Compound & Case & Theory & Remark & Log10 of the defect's diffusivity in cm²/s (charge +1, at 100 °C) & Log10 of the defect's diffusivity in cm²/s (charge +1, at 200 °C) & Log10 of the defect's diffusivity in cm²/s (charge +1, at 300 °C) & Log10 of the defect's diffusivity in cm²/s (charge +1, at 400 °C) \\
\hline
interstitial H in amorphous InGaZnO4 (cooled at 3 K/ps) & 168-atom sample no. 2 & HSE06 + transition-state theory with r2SCAN prefactors & a learned potential made the glass; the activation energy is too high, to judge by measurements & -18.9 & -15.1 & -12.6 & -10.8 \\